cubic Cu7Tl intermetallic (Fm-3m, cubic) | GFN1-xTB (tight binding) | bulk elastic modulus: 60 GPa
rhombohedral iridium silicide Ir3Si4 (R-3m, rhombohedral) | MACE-MPA-0 (machine-learned potential) | bulk elastic modulus: 200 GPa
tetragonal magnesium nickel nitride MgNiN (P4/mmm, tetragonal) | r²SCAN | bulk elastic modulus: 143 GPa
ZrCo7 (P-6m2) | PBEsol | bulk elastic modulus: 205 GPa
cubic palladium magnesium boride Pd6Mg2B (Fm-3m, cubic) | PBEsol | bulk elastic modulus: 160 GPa
Al2Ga2S5Se (C2) | PBEsol | bulk elastic modulus: 94 GPa
orthorhombic lanthanum scandium oxide LaScO3 (Imma, orthorhombic), in the LaYO3 lattice | PBEsol | bulk elastic modulus: 80 GPa
rhombohedral MgAlInGeO6 (R3, rhombohedral) | MACE-MPA-0 (machine-learned potential) | bulk elastic modulus: 168 GPa
tetragonal La2Y2Ge2O (I4/mmm, tetragonal) | PBEsol | bulk elastic modulus: 81 GPa
rhombohedral Ag6Co intermetallic (R-3, rhombohedral) | MACE-MPA-0 (machine-learned potential) | bulk elastic modulus: 90 GPa
triclinic C10H12As2 (P-1, triclinic) | PET-OMat-S+D3(BJ) (machine-learned potential) | bulk elastic modulus: 10 GPa
TiIn7 (Fm-3m) | PBEsol | bulk elastic modulus: 59 GPa
Sr3VN3 (Cmcm) | MACE-MPA-0 (machine-learned potential) | bulk elastic modulus: 69 GPa
rhombohedral Pb2GeBr6 (R-3m, rhombohedral) | r2SCAN+rVV10 | bulk elastic modulus: 17 GPa
tetragonal TiCuAl2 intermetallic (P4/mmm, tetragonal) | PBEsol | bulk elastic modulus: 126 GPa
RhAu3Cu4 (I4/mmm) | r²SCAN | bulk elastic modulus: 170 GPa
monoclinic scandium titanium nitride Sc3TiN4 (P2/c, monoclinic) | MACE-MPA-0 (machine-learned potential) | bulk elastic modulus: 220 GPa
cubic titanium phosphide TiP (Fm-3m, cubic) | r²SCAN | bulk elastic modulus: 143 GPa
cubic hafnium telluride Hf7Te (Fm-3m, cubic) | r²SCAN | bulk elastic modulus: 111 GPa
trigonal scandium titanium carbide Sc2TiC3 (P-3m1, trigonal) | MACE-MPA-0 (machine-learned potential) | bulk elastic modulus: 159 GPa
cubic AuCu7 intermetallic (Fm-3m, cubic) | MACE-MPA-0 (machine-learned potential) | bulk elastic modulus: 133 GPa
tetragonal rubidium magnesium copper telluride RbMgCuTe2 (I-4m2, tetragonal) | PBEsol | bulk elastic modulus: 25 GPa
monoclinic strontium calcium vanadium oxide SrCaV2O7 (C2, monoclinic) | HSE06 | bulk elastic modulus: 71 GPa
CoPt (Pnma) | HSE06 | bulk elastic modulus: 168 GPa